Computed values

| Crystal | Symmetry | Theory | Result |
|---|---|---|---|
| NbTc$_2$Zr | P4/mmm | r2SCAN | unscreened Drude plasma energy 6.69 eV; minimum unscreened ħω_p over polarizations 6.54 eV; position of the lowest plasmon resonance 11.68 eV; solar energy absorption of an opaque layer 40 %; daylight transmission at 10 nm thickness 12 %; hyperbolic window width 0.00 eV |
| SrNbSbO6 | P-31c | r2SCAN | energy separation between the two highest valence bands 0.00 eV |
| CdI$_6$Pb$_2$ | P$\bar{3}$1m | r2SCAN+rVV10 | energy separation between the two highest valence bands 0.01 eV |
| Au$_3$CaSi | P4/nmm | r2SCAN | partial DOS of Ca 3d states at E$_F$ per eV and Ca atom 0.46; partial DOS of Au 5d states at E$_F$ per eV and Au atom 0.072; partial DOS of Si 3p states at E$_F$ per eV and Si atom 0.31 |